Calculated properties

According to CCSD(T)//ωB97X-D3(BJ), the electron-impact fragmentation of ZrHCl2 gas into the cation ZrCl2⁺ and the atomic anion H⁻ (remark: not checked against measurements) has a reaction threshold energy from thermochemistry at 0 K of 9.65 eV.
According to rev-vdW-DF2, HiPr-amd adsorbed on Co/Si-terminated CoSi2(110) (HiPr-amd: N,N'-diisopropylacetamidine) (remark: this method missed its lab check) has a chemisorption or physisorption energy (negative if bound) of -1.73 eV and a formation energy taking CH4(g), NH3(g) and H2(g) as reference states of 4.97 eV.
At the LDA on r2SCAN geometries level, slip by [1-10] on (112) in NbP (I41md) (between atomic planes 1.82 Å apart) (remark: not checked against measurements) shows a γ_us (normal relaxation only) of 3029 mJ/m².
At the r2SCAN-D4//ωB97X-D3(BJ) level, dissociative electron attachment to gas-phase SnClI2 yielding SnI2⁻ + Cl (remark: not checked against measurements) shows a reaction threshold energy from thermochemistry at 0 K of 0.32 eV.
At the r2SCAN-D4//PBE0-D3(BJ) level, the gas-phase reaction BiMe2(NEtMe) → BiMe2 + NEtMe (remark: not checked against measurements) shows a bond dissociation enthalpy (BDE) at 298 K of 158.3 kJ/mol.
At the ωB97M-V//ωB97X-D3(BJ) level, Br⁺ fragment ion production via e⁻ + SiBrI2 → SiI2 + Br⁺ + 2e⁻ in the gas phase (remark: not checked against measurements) shows a reaction threshold energy from thermochemistry at 0 K of 13.83 eV.
According to transition-state theory on HSE06-D3(BJ)//r2SCAN+rVV10, the reaction Mo(PhEt)2 → Mo(PhEt)* + PhEt (Mo(PhEt)2 = bis(ethylbenzene)molybdenum) on amorphous Ta2O5 surface bearing 4.7 OH groups per nm² (1.27 nm² cell, gas at 10 Pa) (remark: r2SCAN+rVV10 missed its lab check on sticking probabilities; a lower path may exist; crowded by its periodic images; from a constrained structure, not a true saddle; one patch of a glass that a learned potential made; the slab has a lower form; with estimated vibrations) has a log10(r_net / s⁻¹) per site at 150 °C, competing reactions neglected of -21.4, a log10(r_net / s⁻¹) per site at 250 °C, competing reactions neglected of -15.1, a log10(r_net / s⁻¹) per site at 350 °C, competing reactions neglected of -12.7 and a log10(r_net / s⁻¹) per site at 450 °C, competing reactions neglected of -11.2.
At the r2SCAN+rVV10 level, pseudomorphic zirconium on the bare (100) face of cubic-phase TaN (remark: this method missed its lab check on wetting; depends on the slab's thickness, as the crystal is unstable; a soft, vacancy-free slab, unlike the real crystal; the slab's layers can slide, which moves energies by 0.2 eV) shows an incremental formation energy per atom of layer 1 vs. unstrained bulk metal (negative values indicate wetting) of -0.69 eV, a formation energy per atom of monolayer 2 relative to the unstrained bulk metal of 0.26 eV, a change in surface free energy from the first ML at 0 K, with the metal chemical potential set to the bulk metal of -1.15 J/m^2 and an average energy per atom to desorb the whole first monolayer as free atoms of 6.65 eV.
At the PBEsol on r2SCAN geometries level, Al migration by the vacancy mechanism in Rh (Fm-3m) (on Rh's site, paired with a vacancy of Rh) (remark: not checked against measurements) shows a barrier to long-range 3D migration of 1.84 eV, a highest saddle-point energy for solute jumps, relative to the most stable solute–vacancy pair of 0.78 eV and a solute–vacancy binding enthalpy at 0 K (positive when the pair is bound) of 0.08 eV.
At the rev-vdW-DF2 level, SiI3CH2CHCH2 adsorbed on Co/Si-terminated CoSi(100) (remark: this method missed its lab check on binding energies) shows a free energy of adsorption with harmonic vibrational contributions at 200 °C and 10 Pa of -0.82 eV, a free energy of adsorption with harmonic vibrational contributions at 300 °C and 10 Pa of -0.49 eV and a free energy of adsorption with harmonic vibrational contributions at 400 °C and 10 Pa of -0.17 eV.
At the CCSD(T)//ωB97X-D3(BJ) level, I⁺ fragment ion production via e⁻ + ScI2(OH) → ScI(OH) + I⁺ + 2e⁻ in the gas phase (remark: not checked against measurements; includes a large, rough spin-orbit shift) shows a reaction threshold energy from thermochemistry at 0 K of 14.06 eV.
At the r2SCAN+rVV10 level, one hafnium atom on free-standing monolayer 1H-MoS2 with a vacancy of one molybdenum and all its six sulfur neighbours (where it lands) (remark: this method missed its lab check) shows a d_⊥ from the sheet mid-plane of 0.87 Å.